First-principles data

crystal & space group & case & theory & remark & formation energy [eV] \\
\hline
InTaO$_{4}$ & Pnc2 & neutral O interstitial, 24-atom simulation cell, with respect to the elemental phases & LAK & doubtful: it includes the strain energy of another functional's geometry & 2.1 \\
In$_{7}$P$_{5}$As$_{2}$ & P1 & neutral vacancy on the In sublattice (site 5 of 7), 28-atom simulation cell, with respect to the elemental phases & PBEsol & - & 3.7 \\
Rb$_{4}$IrO$_{4}$ & C2/m & neutral O interstitial, 36-atom simulation cell, with respect to the elemental phases & SevenNet-l3i5 (machine-learned potential) & - & -0.9 \\
Li$_{2}$BiSbTe$_{4}$ & P2/m & neutral Sb-on-Bi antisite defect, 32-atom simulation cell, with respect to the elemental phases & HSE06 & doubtful: it includes the strain energy of another functional's geometry & 0.4 \\